Calculated properties

substrate-free HfO<sub>2</sub> film 6 cation layers thick, cut parallel to the (100) plane of the antipolar Pbca crystal, reference cell for hkl: 10.0 × 5.2 × 5.0 Å, adsorbate loading per face: 3 H<sub>2</sub>O per 26 Å² by one-shot HSE06 on r2SCAN+rVV10 orbitals and geometries (remark: the same calculation in r2SCAN+rVV10 missed its lab check; the bare film is only metastable) => adsorption energy per H<sub>2</sub>O relative to the bare film (negative if favorable) -1.225 eV
cubic diamond (carbon), O-vacancy complex, charge +1, spin 1/2, about Cs symmetry, nucleus: C with 4 C at 1.54 to 1.56 Å, 2.43 Å from the atom with the most spin, mean of 2 alike by HSE06 hybrid DFT (remark: may be spin-contaminated) => principal ¹³C hyperfine coupling constant of smallest magnitude 23.9 MHz, intermediate-magnitude principal value of the ¹³C hyperfine tensor 24.1 MHz, largest-magnitude principal component of the carbon-13 HFC tensor 37.6 MHz, core spin-polarisation contribution to the ¹³C Fermi contact term -4.25 MHz
trigonal Te [P3121], I on Te's site by HSE06 + a hydrogenic model with r2SCAN's band mass (remark: an unsure finite-size correction; spin-orbit coupling matters here, and is left out; this method missed its lab check) => ε(+/0) − E<sub>v</sub> 0.61 eV, E<sub>c</sub> − ε(+/0) 0.00 eV
a-InGaZnO<sub>4</sub> model prepared by cooling at 270 K/ps, O atom (bonded to 1 In, 2 Ga and 1 Zn; to 1 In, 1 Ga and 1 Zn without the defect; 2.67 Å from the defect) at an O vacancy with one H 4.0 Å away (charge +1; as H on metal; the missing O was bonded to 1 In and 2 Zn; the metals nearest to the vacant site are Zn at 1.8 Å, In at 2.2 Å, Zn at 2.3 Å, In at 2.8 Å and Ga at 3.1 Å) by HSE06 on r2SCAN geometries (remark: such values missed their lab check; a learned potential made the glass; includes a lasting rearrangement of the glass) => ¹⁷O quadrupole coupling C_Q (eQV_zz/h) -3.97 MHz
monoclinic gallium oxide, Cl substitutional on O complexed with a Mg substitutional on Ga, most stable configuration of each charge state by HSE06 hybrid DFT (remark: not checked against measurements) => ε(+/0) − E<sub>v</sub> 0.49 eV, linear pressure coefficient of ε(+1/0) − E<sub>VBM</sub> -10 meV/GPa, shift per unit pressure of the (+1/0) trap depth measured from the conduction band edge, E<sub>C</sub> − E<sub>T</sub> 56 meV/GPa
NF<sub>3</sub>/(2×1)-O/W(110) with half a monolayer of threefold-site O, molecular adsorbate, areal density 0.88 nm⁻² by rev-vdW-DF2 (remark: not checked against measurements; at best metastable, as a reacted form is lower in r2SCAN+rVV10) => adsorption energy, defined as E(adsorbate/surface) − E(surface) − E(free adsorbate) -0.19 eV
hexagonal tungsten carbide [P-6m2, No. 187], B at an interstitial site, most favorable position, B 3-fold coordinated by C by r2SCAN meta-GGA (remark: rough, from a coarse k-mesh) => defect relaxation volume 4.4 Å^3
amorphous ternary oxide containing gallium and zinc in a mole ratio of 5 to 1, Ga atom (bonded to 4 O; 3.20 Å from the defect) at interstitial H (charge -1; as a hydroxyl; nearest metals Ga at 2.4 Å, Ga at 2.5 Å, Ga at 2.6 Å, Ga at 3.1 Å and Ga at 3.2 Å) by r2SCAN meta-GGA (remark: such values missed their lab check; a learned potential made the glass; metals trap two of the electrons; includes a lasting rearrangement of the glass) => ⁷¹Ga quadrupolar coupling constant C_Q -22.7 MHz, η (EFG) 0.41
interstitial O in amorphous In-Ga oxide (In:Ga = 2:1), charge -2, as an oxide ion, with O bonded to Ga at 1.85 Å, In at 2.10 Å, In at 2.14 Å by r2SCAN meta-GGA (remark: a learned potential made the glass) => wavenumber of the highest harmonic normal mode of the defect in a frozen host 679 1/cm, net atomic charge of that O from Bader analysis -1.31 e
anatase (titanium dioxide), Co substitutional on Ti, charge +1, spin 1, about Cs symmetry, nucleus: Ti with 6 O at 1.93 to 1.97 Å, 3.72 Å from the atom with the most spin by DD-PBE0 on HSE06 geometries (remark: a lower, rearranged state exists) => integrated spin magnetization in the atom's Voronoi volume 0.003 electrons
germanium, Al on a lattice site complexed with S on a lattice site, net magnetization 0 μB (q = +1), 1 μB (q = 0) by HISS (remark: such values missed their lab check) => vertical luminescence energy for conduction-band electron capture, initial defect charge +1 0.24 eV, E<sub>opt</sub> (vertical), electron photoionization to the conduction band from charge 0 0.34 eV, photon energy of vertical emission on hole capture at charge 0, if radiative 0.72 eV, vertical excitation energy from the VBM to the defect level, initial charge state +1 0.82 eV
amorphous InGaZnO_x (In/Ga/Zn molar ratio 4/1/1), O atom (bonded to 2 In and 1 Ga; 3.38 Å from the defect) at an O vacancy (charge +2; the missing O was bonded to 2 In and 1 Zn; nearest metals Zn at 1.9 Å, In at 1.9 Å, In at 2.3 Å, In at 3.1 Å and In at 3.2 Å) by LAK on r2SCAN geometries (remark: such values missed their lab check; a learned potential made the glass) => ¹⁷O quadrupole coupling C_Q (eQV_zz/h) 5.05 MHz
one B atom on free-standing pristine monolayer 1H-MoS2 by RPBE-D3(0) on r2SCAN+rVV10 geometries (remark: r2SCAN+rVV10 missed the one such barrier measured; the top may be in a higher spin state; only between two bound sites, not for getting free; the top is a crossing of two spin states, not a saddle; partly strain, at r2SCAN+rVV10's lattice constant) => penetration barrier through the sheet from the landing site 0.84 eV
intermediate in the gas-phase ligand-exchange reaction TaH<sub>2</sub>I<sub>3</sub> + BH<sub>3</sub> → TaH<sub>3</sub>I<sub>2</sub> + BH<sub>2</sub>I, total spin 0, having both the existing and the new bonds by ωB97X-D3(BJ) => d(Ta–I) for the bond broken by the reaction 2.86 angstrom, MBO of the Ta–I bond that breaks in the reaction 0.55, d(B–H) for the bond broken by the reaction 1.26 angstrom, MBO of the B–H bond that breaks in the reaction 0.64, Ta–H separation for the bond created by the reaction 2.01 angstrom, Mayer bond order of the new Ta–H bond made by the reaction 0.29
Zr diffusion along the coincidence interface of Cu(111) with Al-terminated α-Al<sub>2</sub>O<sub>3</sub>(0001), 13:4 coincidence cell, rotation angle 13.9°, Al<sub>2</sub>O<sub>3</sub> strained by -4.2% and -4.2% by RPBE (remark: the same calculation in r2SCAN missed its lab check; an idealized interface; the cell's two interfaces act on each other across the thin layer) => energy penalty for substitutional occupancy by Zr relative to its most stable state there 0.43 eV, energy difference between the substitutional Zr–vacancy pair on Cu sites and the most stable state of Zr there 0.00 eV
cleavage of hydrogen from surface-bound CH<sub>3</sub>CH(CH<sub>2</sub>)NCHCHNCH(CH<sub>3</sub>)CH<sub>3</sub>, with CH<sub>3</sub>CH(CH<sub>3</sub>)NCHCHNC(CH<sub>2</sub>)CH<sub>3</sub> and H both staying adsorbed, on NiAl(100) terminated by aluminum by rev-vdW-DF2 (remark: this method missed its lab check) => forward activation barrier from the adsorbed reactant 0.76 eV
β-Si<sub>3</sub>N<sub>4</sub>(0001) (NH<sub>2</sub>: 6.0 nm⁻², NH: 6.0 nm⁻²), band of the Si-N stretch of NH2 bonded to Si (mixed with the bend of NH bonded to two Si; motion of the slab's own bonds; 2 modes per cell) at the reacting site after the step N-HfCl3* + NH3 → N-HfCl2(NH2)* + HCl (earlier: HfCl4 binds at N-H and loses Cl as HCl), simulation cell of 1.5 nm² by DFT (PBEsol) (remark: the product may have lower forms) => average bond length for the stretching mode 1.745 angstrom
gallium arsenide, antisite Ga on the As sublattice complexed with an O substitutional on As, charge 0, spin 1/2, about C1 symmetry, nucleus: Ga with 4 Ga at 2.37 to 2.50 Å, part of the defect and with the most spin by r2SCAN on HSE06 geometries (remark: the isotropic part lacks core polarization; in a test radical the isotropic part was over 25% off the all-electron value) => isotropic hyperfine parameter a(⁶⁹Ga) -83.4 MHz, anisotropic part (A∥ − a<sub>iso</sub>)/2 of the ⁶⁹Ga hyperfine interaction 77.7 MHz
bare RuO2(110), ordered monolayer of the carboxylic acid C5H10O2 (R-COOH → RCOO* + H*, R = butyl, H* on a surface anion), 5.1 molecules per nm², 2 per cell by optB88-vdW on rev-vdW-DF2 geometries (remark: this kind of calculation missed its lab check; r2SCAN+rVV10's magnetism here may be an artefact; such changes were mostly too negative; noisy by about 0.05 eV; not every molecule is bonded to the surface; protons moved, so the layer isn't quite the equation's product; without spin, though the layer may be magnetic) => work function shift ΔΦ on coating -1.33 eV
single Sb atom adsorbed at the B step edge (triangular microfacet) of Ir(111) by RPBE => adatom energy at the step bottom relative to the terrace -0.465 eV
amorphous ternary oxide containing gallium and zinc in a mole ratio of 2 to 1, O atom (neighbours Ga at 1.83 Å (which has 5 O), Ga at 1.88 Å (5 O), Zn at 1.91 Å (4 O)), quenched sample no. 7, free of defects, convolved with a 1 eV broadening function, energies calibrated on the observed peak of ZnO by r2SCAN with half a core hole (remark: not checked against measurements; a learned potential made the glass) => O K-edge XAS peak cross-section (1st of 2 peaks) 1.30 Mb, oxygen K-edge photoabsorption cross section at peak 2 of 2 0.65 Mb
dissociation SiH<sub>2</sub>Cl<sub>2</sub>* → SiHCl<sub>2</sub>* + H* on the mixed Ru/Si-terminated RuSi(110) surface (CsCl structure) precovered with 2.1 tmm per nm², 0.97 nm² cell, tmm: trimethylenemethane by harmonic transition-state theory on RPBE//rev-vdW-DF2 (remark: the surface itself rearranges; the layer rearranges into a higher form than its reference, and a lower one may exist) => log10 k<sub>b</sub> (s⁻¹ per site, unit coverages) at 300 °C 4.9, log10(reaction probability per collision from the gas) at 300 °C, site blocking by the layer ignored -6.0
α-cristobalite SiO<sub>2</sub>(101) slab terminated by 4.9 single Si–OH groups per nm² of surface, etch step (*O)3SiF + HCl(g) + H2O(g) → (*O)2SiClF + *OH + H2O(g) (HCl breaking the Si-O back bond, with H2O as the proton's relay), in-plane cell area of 1.63 nm² by HSE06-D3(BJ)//r2SCAN+rVV10 with a ωB97M-V cluster correction (remark: r2SCAN+rVV10 missed its lab check on barriers; a higher saddle may lie on the way; a proton is already shared or passed in the adsorbed state) => intrinsic activation barrier (referenced to the adsorbed reactants) 1.96 eV
adsorbed N<sub>2</sub> on the Al/Cu-terminated (001) facet of the η2 phase of CuAl (lattice parameters a > c > b) by RPBE//rev-vdW-DF2 (remark: the same calculation in rev-vdW-DF2 missed its lab check) => energy of adsorption (negative = exothermic) 0.11 eV, formation energy referenced to gas-phase NH<sub>3</sub> and H<sub>2</sub> 1.72 eV
outward migration of atomic nitrogen at the aluminum-terminated (110) surface of Al<sub>3</sub>Ta, surface coverage of 4.3 N atoms per nm², 3 per supercell, most weakly adsorbed atom going from its most favorable site no deeper than 2.15 Å to its most favorable surface site, the rest left on the surface by rev-vdW-DF2 (remark: not checked against measurements) => overall activation energy (no ZPE) 1.04 eV, ZPE correction to the activation energy -0.03 eV, kinetic prefactor (300 °C) 8.6e+12 s⁻¹
molybdenum [Im-3m, No. 229], ordered alloy formed by replacing 1 out of every 16 Mo atoms with S, electrically neutral P4mm cell of Mo<sub>15</sub>S, tensile test along [100], fully relaxed apart from the imposed strain by RPBE (remark: not checked against measurements; the cell distorts with no load, and only one orientation of that was followed; earlier instabilities weren't tested) => tensile σ<sub>ideal</sub> (first true-stress peak) 18.3 GPa, ε<sub>eng</sub> at peak tensile stress 15 %, Δσ<sub>ideal</sub>/σ<sub>ideal</sub>(pure host) -33.3 %
monoclinic zirconia, Rh substitutional on Zr, charge +2, spin 3/2, about C1 symmetry, nucleus: O with 3 Zr at 2.06 to 2.14 Å, 5.25 Å from the atom with the most spin by HSE06 hybrid DFT (remark: a lower, rearranged state exists) => principal component of A(¹⁷O) with the smallest absolute value 0.40 MHz, intermediate-magnitude principal value of the ¹⁷O hyperfine tensor 0.73 MHz, largest-magnitude principal value of the ¹⁷O hyperfine tensor -9.17 MHz, core correction A<sub>1c</sub> to the ¹⁷O Fermi-contact hyperfine coupling 2.79 MHz
polar orthorhombic (Pca21) ZrO<sub>2</sub> with Sr on 3.12% of the cation sites and Nb on 6.25% of the cation sites, zero stress, one Zr<sub>29</sub>Nb<sub>2</sub>SrO<sub>64</sub> special quasirandom structure (SQS) by r2SCAN+rVV10 (remark: not checked against measurements) => Hill-averaged bulk modulus 200 GPa, arithmetic mean of the Voigt and Reuss shear moduli 104 GPa
amorphous HfF4, ligand transfer F* + Al(C2H5)3 → C2H5* + AlF(C2H5)2, which hands C2H5 to a top Hf atom (originally bonded to 6 F), 1.39 nm² cell by r2SCAN+rVV10 (remark: this method missed its lab check on barriers; a higher saddle may lie on the way; a lower path may exist; a more strongly bound state lies off this path; one site of one small amorphous model) => E<sub>a</sub>,overall (largest rise from any state to a later one, incl. desorption) 2.04 eV
MgZnO<sub>2</sub> (Pmc21) with 6.25% of the O sites occupied by Cl (2.6×10²¹ cm⁻³), ordered alloy, periodic array of neutral dopants, site beside 2 Mg and 2 Zn, at the undoped r2SCAN lattice, site symmetry m, no spin-orbit coupling by HSE06 on r2SCAN geometries (remark: this method missed its lab check; another form is close in energy, and other methods may prefer it) => theoretical shift in bandgap energy from the undoped to the doped crystal (host-like band edges) -0.086 eV
AlCl3 adsorbed on F-precovered (15.0 nm⁻²) Al-terminated Al3Ti(110), periodic surface cell of 1.4 square nanometres by rev-vdW-DF2 (remark: the surface itself rearranges; the layer rearranges into a lower form than its reference; an adsorbed state may be short-lived; may include a further rebuilding of the surface) => longest aluminum-chlorine bond length in the adsorbate 2.13 angstrom
gallium phosphide, N substitutional on P complexed with an O substitutional on P, charge 0, Cs symmetry, local vibrational mode: the highest of 5 by r2SCAN meta-GGA => kinetic energy distribution (KED) fraction for the N atom in the defect 0.92, mode KE fraction on one Ga (2.03 Å from defect N) 0.03, angle between ⟨111⟩ and the displacement of the defect N atom 17 deg